First-principles data

| crystal | symmetry | system | method | result |
|---|---|---|---|---|
| chalcopyrite ZnGeN2 | - | temperature: 300 | Boltzmann equation in r2SCAN | κl,avg (300 K, phonon BTE, r2SCAN) 64.13 W/(m·K); κ_lat along the lowest-conductivity axis (T = 300 K, r²SCAN) 61.5 W/(m·K); ratio of maximum to minimum directional lattice thermal conductivity at 300 K from the Boltzmann transport equation with the r2SCAN functional 1.13; mean relative spectral width of the phonon modes at 300 K from Boltzmann transport theory at the r²SCAN level 0.65 %; off-diagonal share of the lattice thermal conductivity at 300 K from r2SCAN Boltzmann transport 0.51 % |
| Au3Si4P4H | R3m | - | DFT-PBEsol | magnetic moment per atom 0.00 μB/atom |
| CuScTe2 | P3m1 | temperature: 900, bands: hse06, carriers: electrons, doping: 19 | phonons at Γ and the response to a field (r2SCAN) | relative permittivity εr (static, AMSET input) 22.8; polar phonon effective energy ħω_eff 25 meV |
| LiGa3SnP4 | P3m1 | (11-20) surface | r2SCAN+rVV10 | specific surface energy 0.96 J/m² |